monoclinic hafnia (P21/c), Rh_i center, total magnetic moment 1 μB for q = +4 and 0 μB for q = +3
functional: DD-r2SCAN
remark: an unsure charge correction; such values missed their lab check
Franck–Condon relaxation energy in charge state +4 after a vertical transition from charge state +3: 0.81 eV
Huang–Rhys factor S for relaxation in charge state +4 from the geometry of charge state +3: 17
effective phonon energy at charge +4, +4/+3 configuration coordinate: 38 meV
Franck–Condon relaxation energy in charge state +3 after a vertical transition from charge state +4: 0.85 eV
Huang–Rhys factor S for relaxation in charge state +3 from the geometry of charge state +4: 19
effective phonon energy at charge +3, +4/+3 configuration coordinate: 37 meV